| Compound | Symmetry | Case | Functional | Remark | Result |
|---|---|---|---|---|---|
| silicon carbide (SiC) | F-43m | V_Si at the Si core of the Lomer edge dislocation, Burgers vector 1/2⟨110⟩, line along ⟨110⟩, glide plane (001), core structure: 5/7 ring, one defect per 12.3 Å of line | DFT (r2SCAN) | the crystal between the cell's cores is strongly sheared; a neighbour fills the vacancy at the core or in the bulk | distance from the dislocation core center to the most stable site, q = +1 3.5 Å |
| W | Im-3m | W vacancy at the 1/2⟨111⟩ 71° mixed dislocation, Burgers vector 1/2⟨111⟩, line along ⟨111⟩, glide plane (110), one defect per 8.2 Å of line | DFT (PBEsol) | - | distance of the lowest-energy site from the dislocation core centre 1.2 Å; percentage excess in Voronoi volume at its preferred site in the pristine core -3.1 % |